DFT results

The (010) surface plane of Ga<sub>6</sub>Fe<sub>6</sub>Hf (Immm, No. 71) (top layer Ga, then 6 Fe) was studied in r²SCAN, where its work function equals 4.7 eV. The (10-11) surface plane of CuRh<sub>4</sub>Sc<sub>3</sub> (R-3m, No. 166) (top layer Rh, then Sc, Rh, Sc, Rh and Sc) was studied in r²SCAN, where its work function equals 3.7 eV. Within r²SCAN, the (101) surface plane of CaC2-type ytterbium dicarbide (top layer half a plane of Yb, then C) is found to have a work function of 1.6 eV. The (110) surface plane of SnMn<sub>3</sub>N antiperovskite (top layer half a plane of Mn, then MnSnN) was studied in r²SCAN, where its work function equals 4.1 eV. Within r²SCAN, the (100) surface plane of PtMg<sub>2</sub>Ca (Pnma, No. 62) (top layer Ca, then Pt) is found to have a work function of 2.8 eV. The (100) surface plane of Pt<sub>3</sub>Fe<sub>2</sub> (Fdd2, No. 43) (top layer Pt, then Fe) was studied in r²SCAN, where its work function equals 5.1 eV. The (010) surface plane of barium indate (Pmm2, No. 25) (top layer half a plane of InO, then O) was studied in r²SCAN, where its work function equals 4.4 eV. The (0001) surface of PrPdZn (P-62m) (ending in Pd2Zn3 over Pr3Pd) was studied in r²SCAN, where its work function equals 4.0 eV. Within r²SCAN, the (111) surface plane of Cu<sub>7</sub>Mn (Fm-3m, No. 225) (top layer 4 Cu, then MnCu<sub>3</sub>) is found to have a work function of 4.8 eV. Within r²SCAN, the (110) surface plane of Bi<sub>4</sub>Ba<sub>3</sub>O<sub>12</sub> (Im-3m, No. 229) (top layer half a plane of Ba<sub>2</sub>Bi<sub>2</sub>, then O) is found to have a work function of 5.6 eV. Within r²SCAN, the (100) surface plane of AlRh<sub>2</sub>Sc (Fm-3m, No. 225) (top layer ScAl, then 2 Rh) is found to have a work function of 3.4 eV. The (11-20) surface of Ca4IrO6 (R-3c) (ending in Ca2O2 over Ca) was studied in r²SCAN, where its work function equals 3.0 eV. When MoN (phase not stated) is measured, the work function is 5.33 eV (capacitor top electrode material). The (110) surface plane of NbO-type molybdenum mononitride (top layer half a plane of Mo<sub>2</sub>N<sub>2</sub>, then MoN) was studied in r²SCAN, where its work function equals 4.1 eV. Within r²SCAN, the (110) surface plane of skutterudite rhodium triphosphide (top layer 2 P, then 2 Rh) is found to have a work function of 4.9 eV. Within r²SCAN, the (110) surface plane of AuBe5-type Cu<sub>5</sub>Zr (top layer half a plane of Cu, then ZrCu<sub>3</sub>) is found to have a work function of 4.5 eV. Within r²SCAN, the (001) surface plane of Al<sub>7</sub>CuLaCa (P4mm, No. 99) (top layer half a plane of Ca, then Cu) is found to have a work function of 2.6 eV. Within r²SCAN, the (010) surface of CaLaZn3 (Cmcm) (ending in Ca over Zn) is found to have a work function of 2.8 eV. Within r²SCAN, the (100) surface plane of GaTaNi<sub>2</sub> (Fm-3m, No. 225) (top layer TaGa, then 2 Ni) is found to have a work function of 4.1 eV. the DyRh2Ge2(101) surface (I4/mmm) (top layer half a plane of Dy, then Rh) was studied in r²SCAN, where its work function equals 3.6 eV. Within r²SCAN, the (110) surface plane of Pt<sub>2</sub>Ca<sub>2</sub>Ge (C2/c, No. 15) (top layer Ca, then Pt) is found to have a work function of 2.4 eV. The (110) surface plane of Zr<sub>4</sub>N (Cmce, No. 64) (top layer 2 Zr, then N) was studied in r²SCAN, where its work function equals 3.1 eV. The (010) surface plane of GaZr<sub>3</sub>N (Cmcm, No. 63) (top layer 2 Zr, then Zr) was studied in r²SCAN, where its work function equals 3.9 eV. Within r²SCAN, the (100) surface plane of Al<sub>4</sub>AuCu (P4/mmm, No. 123) (top layer CuAl<sub>2</sub>, then AuAl<sub>2</sub>) is found to have a work function of 4.5 eV. The (111) surface plane of Al<sub>3</sub>Mn<sub>2</sub> (P4<sub>1</sub>32, No. 213) (top layer half a plane of Al, then 3 Al and 3 Mn) was studied in r²SCAN, where its work function equals 4.3 eV.